{"compound": "clean Si(100) surface with the p(2×2) buckled-dimer reconstruction", "system": "one impact of a neutral 50 eV Ar atom, normal incidence, impact parameter 1.31 Å to Si (0.7 Å below the top) and 0.90 Å to another Si (1.4 Å below the top), slab at 0 K, depths below the host's highest atom, negative above it", "method": "r²SCAN molecular dynamics", "remark": "the slab is thin for this impact; one trajectory, not a mean", "depth coordinate of the projectile at time 24.4 fs [angstrom]": 0.52, "depth coordinate of the projectile at time 33.5 fs [angstrom]": 1.04, "depth coordinate of the projectile at time 91.1 fs [angstrom]": 2.66, "depth coordinate of the projectile at time 193.7 fs [angstrom]": 1.48, "depth coordinate of the projectile at time 244.7 fs [angstrom]": 0.25, "depth coordinate of the projectile at time 307.7 fs [angstrom]": -1.58}